DFT results

- CdSe (space group F-43m, no. 216), (111)-oriented surface, 21.2 Å slab, with a stepped cut in a cell of 8.67 × 8.67 Å at 60°, on one of the slab's two faces, for the Se atom 0.05 Å below the outermost atom: r2SCAN (remark: may depend on the slab's thickness) Bader charge -0.82 e, nearest Se–Cd separation 2.688 Å
- SrO (space group Fm-3m, no. 225), (110)-oriented surface, 16.4 Å slab, with a stepped cut in a cell of 5.16 × 7.30 Å, for the O atom 0.07 Å below the outermost atom: r2SCAN Bader charge -1.55 e, nearest O–Sr separation 2.384 Å
- SiO2 (space group P3121, no. 152), (01-11)-oriented surface, α-quartz structure, 16.7 Å slab, with a stepped cut in a cell of 7.31 × 9.83 Å at 110°, on one of the slab's two faces, for the O atom 0.94 Å below the outermost atom: r2SCAN (remark: the slab may have begun to change phase, so it may depend on the thickness; the clean faces are a reconstruction, which may need heat to form; may depend on the slab's thickness; the indices depend on the axes' setting, which may be turned 180° about c from the usual one) Bader charge -1.61 e, nearest O–Si separation 1.64 Å
- BaTiO3 (space group P4mm, no. 99), (110)-oriented surface, tetragonal perovskite structure, 16.8 Å slab, a cut that shares one atomic plane's atoms between the two sides, with O outermost on both sides, reconstructed in a cell of 6.96 × 6.96 Å at 107°, for the O atom 0.47 Å below the outermost atom: r2SCAN (remark: in r2SCAN the structure is unstable, or nearly so, even before it's strained; may depend on the slab's thickness) Bader charge -1.20 e, nearest O–Ti separation 1.738 Å